First-principles data

compound  symmetry  case  theory  remark  top zone-centre optical mode [cm⁻¹]
RbLi2SbBr6  No. 148  under biaxial strain of -1.6% in the (0001) plane  DFT-PBEsol  without LO-TO splitting  279
B2Al2PAs3  No. 8  -  r2SCAN+D3(BJ)  without LO-TO splitting  666